r2SCAN+U+rVV10 predicts that SnMn₂Br₆ (C2/m) has a theoretical least direct gap of 3.05 eV and a theoretical band gap with spin-orbit coupling of 2.69 eV. r2SCAN+rVV10 predicts that the (001) surface of Mg3CdTe4 (P-4m2) (ending in half a plane of Cd over Te, from the bulk band edges) has an electron affinity of 3.36 eV. r²SCAN predicts that an AlPr₂Ge₆(110) slab (C2/m) (outermost layer Ge, subsurface Pr) has a work function of 3.69 eV. r2SCAN with HSE06 band edges gives a N_Se center in Al₃CuAs₂Se₂ (P4̄m2) (remark: further charges may be stable) a transition level above valence band (0/-1) of 0.58 eV and a transition level below conduction band (0/-1) of 1.45 eV. r2SCAN with HSE06 band edges gives a Snᵢ center in SnSr₂O₄ (Cmce) (remark: further charges may be stable) a transition level above valence band (+4/+2) of 2.40 eV, a transition level below conduction band (+4/+2) of 2.21 eV, a transition level above valence band (+2/0) of 3.60 eV and a transition level below conduction band (+2/0) of 1.00 eV. HSE06 gives Sc_Hf-Ca_Hf in m-HfO₂ (remark: the host may rearrange around Ca_Hf–Sc_Hf(-1)) a net spin moment (charge -1) of 0 μB. r2SCAN+rVV10 gives a neutral Mg vacancy in Mg3ZnTe4 (P-43m) (Mg-rich) a formation energy of 4.18 eV. r2SCAN+rVV10 with HSE06 band edges gives a Fe_In center in CuPt-ordered In₂AsP (R3m) (site at 0 0 0.5, multiplicity 3, Wyckoff letter a) a transition level above valence band (0/-1) of 0.64 eV and a transition level below conduction band (0/-1) of 0.19 eV.